{"compound": "PtSSe (S-Pt-Se from the bottom) on SnS2 bilayer with the SnS2 layer on AbC and the PtSSe layer on BcA sites", "system": "stacking listed bottom to top, anions in uppercase, layers strained to a common in-plane lattice constant", "method": "r2SCAN+rVV10", "remark": "not checked against measurements", "energy of the top of the valence band measured from the vacuum level on the upper side, at 0.31 of the distance from Γ to K [eV]": -5.718, "contribution of layer 1 from the bottom to the valence band maximum [%]": 13, "contribution of layer 2 from the bottom to the valence band maximum [%]": 87, "CBM at M vs. vacuum (top surface) [eV]": -4.475, "fraction of the CBM probability density in layer 1 from the bottom [%]": 98, "fraction of the CBM probability density in layer 2 from the bottom [%]": 2}
{"compound": "a bilayer of H-WSTe (S-W-Te from the bottom) in AbA CaC stacking", "system": "sites lettered from the bottom, anions in capitals", "method": "optB86b-vdW", "remark": "not checked against measurements; rough, as the gap is nearly or fully closed", "E_VBM − E_vac (top side) [eV]": -3.261, "EC − E_vac,top [eV]": -3.213}
{"compound": "BP/WSSe heterobilayer (BP above, WSSe ordered Se–W–S bottom to top) in the AbA Ba stacking", "system": "stacking listed bottom to top, anions in uppercase, layers strained to a common in-plane lattice constant", "method": "rev-vdW-DF2 with spin-orbit coupling", "remark": "not checked against measurements", "valence-band maximum (VBM) at K vs. vacuum above the slab [eV]": -5.349, "contribution of layer 1 from the bottom to the valence band maximum [%]": 2, "contribution of layer 2 from the bottom to the valence band maximum [%]": 98, "energy of the conduction band bottom at K with the top-side vacuum level set to zero [eV]": -4.382, "fraction of the CBM probability density in layer 1 from the bottom [%]": 8, "fraction of the CBM probability density in layer 2 from the bottom [%]": 92}
{"compound": "a bilayer of PtSSe (Se-Pt-S from the bottom) on ZrS2 in AbC BcA stacking", "system": "sites lettered from the bottom, anions in capitals, strained to a common lattice", "method": "DFT (LDA)", "remark": "not checked against measurements", "E_VBM − E_vac (top side) [eV]": -6.506, "EC − E_vac,top [eV]": -6.109}
{"compound": "bilayer of GaSe-type Ga2SSe (S-Ga-Ga-Se from the bottom) on GaS in AbbA CbbC stacking", "system": "stacking listed bottom to top, anions in uppercase, layers strained to a common in-plane lattice constant", "method": "r2SCAN+rVV10", "remark": "not checked against measurements", "energy of the top of the valence band measured from the vacuum level on the upper side, at 0.14 of the distance from Γ to K [eV]": -5.908, "contribution of layer 1 from the bottom to the valence band maximum [%]": 52, "contribution of layer 2 from the bottom to the valence band maximum [%]": 48, "CBM at M vs. vacuum (top surface) [eV]": -3.613, "fraction of the CBM probability density in layer 1 from the bottom [%]": 64, "fraction of the CBM probability density in layer 2 from the bottom [%]": 36}
{"compound": "a bilayer of HfSSe (Se-Hf-S from the bottom) on HfSe2 in AbC AcB stacking", "system": "sites lettered from the bottom, anions in capitals, strained to a common lattice", "method": "optB86b-vdW", "remark": "not checked against measurements", "E_VBM − E_vac (top side) [eV]": -5.434, "EC − E_vac,top [eV]": -5.121}
{"compound": "CuBiP2S6 (monolayer, CuInP2S6-type)", "system": "dipole-up state, relaxation started from a polar geometry", "method": "DFT (PBEsol)", "remark": "not checked against measurements", "E_VBM − E_vac (top side) [eV]": -5.870, "EC − E_vac,top [eV]": -3.829}
{"compound": "antiparallel bilayer of GaSe-type AlS on GaS in AbbA BaaB stacking", "system": "stacking listed bottom to top, anions in uppercase, layers strained to a common in-plane lattice constant", "method": "DFT (LDA)", "remark": "not checked against measurements", "E_VBM − E_vac (top side) [eV]": -6.133, "EC − E_vac,top [eV]": -4.424}